First-principles data

TiGeO4 [Pmmm, no. 47], point defect N_O (next to 3 Ge), 12.5% N-doped
functional: vdW-DF-C09
cell spin magnetic moment: 1 μ_B
highest spin magnetic moment among all atomic sites: 0.829 μ_B

V2Bi4O11 [P-1, no. 2], point defect Va_O (q = 0) (site 5 of 6), 34-atom supercell
functional: DFT (PBEsol)
remark: doubtful: the moment doesn't fit the electron count, so bands are partly filled on this k-mesh
cell spin magnetic moment: 1.704 μ_B
highest spin magnetic moment among all atomic sites: 0.823 μ_B

ordered In0.375Ga0.125Al0.5P [P3m1, no. 156], point defect Ge_Al (site 2 of 4), sublattice concentration 1/12
functional: optB88-vdW
remark: doubtful
cell spin magnetic moment: 0.221 μ_B
highest spin magnetic moment among all atomic sites: 0.037 μ_B

ordered WS1.5Te0.5, vanadium-for-W substitution (next to 5 S and 1 Te) in a sheet, sublattice concentration 1/12
functional: DFT (PBEsol)
cell spin magnetic moment: 1 μ_B
highest spin magnetic moment among all atomic sites: 0.305 μ_B